First-principles data

Calculations on V7Ni (space group Im-3m) with HSE06 yield a softest optical mode frequency at q = 0 (negative if unstable) of 113.1 cm-1.
With GFN1-xTB (tight binding), we obtain for Al2 As1 P1 (space group P$\bar{4}$m2, tetragonal) a softest optical mode frequency at q = 0 (negative if unstable) of 85.90 cm-1.